Calculated properties

Formula	Symmetry	Method	Result
monoclinic Sn₃Pd₄Ca₄	#15	r²SCAN	mean Bader basin volume (Ca) 14.7 Å³; mean Bader basin volume (Pd) 27.3 Å³; mean Bader basin volume (Sn) 29.1 Å³
monoclinic Ac₂C₂I	#15	r2SCAN+rVV10	mean Bader basin volume (Ac) 26.8 Å³; mean Bader basin volume (C) 16.4 Å³; mean Bader basin volume (I) 43.7 Å³
Sr2Te2S5	P-1	r2SCAN+rVV10	mean Bader basin volume (Sr) 19.2 Å³; mean Bader basin volume (Te) 29.1 Å³; mean Bader basin volume (S) 30.0 Å³
monoclinic FeMg₂SbO₆	#11	r2SCAN+U	mean Bader basin volume (Mg) 5.0 Å³; mean Bader basin volume (Fe) 7.5 Å³; mean Bader basin volume (Sb) 8.7 Å³; mean Bader basin volume (O) 12.9 Å³
orthorhombic CuGdEuS₃	#63	r²SCAN	mean Bader basin volume (Eu) 20.0 Å³; mean Bader basin volume (Gd) 16.1 Å³; mean Bader basin volume (Cu) 13.1 Å³; mean Bader basin volume (S) 26.7 Å³
trigonal IrMn₂Te₆	#162	r2SCAN+rVV10	mean Bader basin volume (Mn) 12.5 Å³; mean Bader basin volume (Ir) 20.1 Å³; mean Bader basin volume (Te) 31.2 Å³
Sr2VS4	Pnn2	r2SCAN+rVV10	mean Bader basin volume (Sr) 19.4 Å³; mean Bader basin volume (V) 10.1 Å³; mean Bader basin volume (S) 32.2 Å³
monoclinic BiTm₂Na₃S₆	#12	r²SCAN	mean Bader basin volume (Na) 9.4 Å³; mean Bader basin volume (Tm) 14.4 Å³; mean Bader basin volume (Bi) 21.2 Å³; mean Bader basin volume (S) 32.1 Å³
cubic Zn₄CrSc	#216	r²SCAN	mean Bader basin volume (Sc) 11.6 Å³; mean Bader basin volume (Cr) 15.7 Å³; mean Bader basin volume (Zn) 16.1 Å³
CaPd2Al3	P6/mmm	r²SCAN	mean Bader basin volume (Ca) 13.7 Å³; mean Bader basin volume (Pd) 27.2 Å³; mean Bader basin volume (Al) 13.1 Å³
monoclinic NiMgY	#12	r²SCAN	mean Bader basin volume (Y) 18.0 Å³; mean Bader basin volume (Mg) 12.1 Å³; mean Bader basin volume (Ni) 31.0 Å³
monoclinic Au₂La₆C	#14	r²SCAN	mean Bader basin volume (La) 29.1 Å³; mean Bader basin volume (Au) 38.7 Å³; mean Bader basin volume (C) 17.8 Å³